crystal & space group & method & result \\
\hline
CuNiC4N4 & No. 63 & r2SCAN+rVV10 & volume 14.5 Å³/atom \\
AuRb3Se2 & No. 167 & GGA-PBE & formation energy -0.97 eV/atom \\
LiRbSO4 & No. 33 & PBE0 & net magnetic moment 0.00 μB/atom \\
Pd2CoFe & No. 139 & r²SCAN & formation energy -0.08 eV/atom \\
Co6Ga2Se6S3 & F222 & r²SCAN & volume 21.0 Å³/atom \\
GaFe3N & No. 166 & r²SCAN & volume 11.1 Å³/atom \\
MnSiTe2 & No. 31 & r2SCAN+rVV10 & volume 27.5 Å³/atom \\
SnAuLi & No. 216 & r²SCAN & net magnetic moment 0.00 μB/atom \\